DFT results

[DFT (PBEsol)] cubic Sc4Pt4BiSb3 in P-43m, no. 215: harmonic mean of the directional hole effective masses = 0.173 m0, modulus of rigidity (Hill average) = 55.98 GPa, Young's modulus (Voigt–Reuss–Hill average) = 145.6 GPa, highest phonon frequency at q = 0 for the cell used in the calculation = 255.2 cm^-1, energy of mixing ΔE_mix (reference states: ScPtSb and ScPtBi, both in space group F-43m) = 1.547 meV/atom, Voigt-Reuss-Hill Poisson ratio ν_VRH = 0.301